compound; symmetry; case; functional; remark; γ_surf [J/m²]
Sc2Co2Zn; Immm; (100) surface, 5.9 Å film; rev-vdW-DF2; doubtful: it includes the strain energy of another functional's geometry; 1.9
Ga4Al2AsSb5; C2; (100) surface, 19.2 Å film; PET-OMAD-S (machine-learned potential); -; 0.6
TiRhAs (titanium rhodium arsenide); P6̄2m, No. 189; (101̄0)-oriented surface, 5.6 Å film; PET-OMAD-S (machine-learned potential); -; 2.0
LiScIrSb (lithium scandium iridium antimonide); F4̄3m, No. 216; (110)-oriented surface, 4.5 Å film; HSE; doubtful: it includes the strain energy of another functional's geometry; 1.2
double perovskite La₂ZnTiO₆ (010); -; 8.4 Å film; r²SCAN; -; 1.2
intermetallic ZrAuZn₂ (110); F4̄3m, No. 216; 6.8 Å film; PET-OMat-S (machine-learned potential); -; 1.2
Y₂ScAlO₆ (yttrium scandium aluminum oxide); R3̄, No. 148; (112̄0)-oriented surface, 10.9 Å film; N12; doubtful: it includes the strain energy of another functional's geometry; 1.2
BaCaAu2; Fm-3m; (110) surface, 8.0 Å film; MS0; doubtful: it includes the strain energy of another functional's geometry; 0.5
K₂CaSn₂S₄ (potassium calcium tin sulfide); C2/m, No. 12; (010)-oriented surface, 6.0 Å film; HSE; -; 0.3
YScSi (yttrium scandium silicide); I4/mmm, No. 139; (100)-oriented surface, 6.3 Å film; GGA-PBEsol; -; 1.5
intermetallic TiCo₂Al₃ (110); P4/mmm, No. 123; 9.9 Å film; HSE; doubtful: it includes the strain energy of another functional's geometry; 2.3
TiTa₂NbC₄ (titanium tantalum niobium carbide); P4mm, No. 99; (110)-oriented surface, 11.0 Å film; HSEsol; doubtful: it includes the strain energy of another functional's geometry; 2.0